bare Cu(111), inhibitor layer of butyl(dimethylamino)dimethylsilane (bound by SiMe2(nBu)(NMe2) → SiC8H20N* + ½ H2), 1.48 nm² cell, 0.7 molecules per nm² by r2SCAN+rVV10 -> mean C-Cu bond length to the surface 2.24 Å, mean N-Cu bond length to the surface 2.21 Å, average Bader partial charge of the largest surface-bound fragment of a molecule -0.37 e, change in the surface-normal dipole moment per cell compared with the uninhibited surface, positive if its positive end is on the vacuum side 0.83 e Å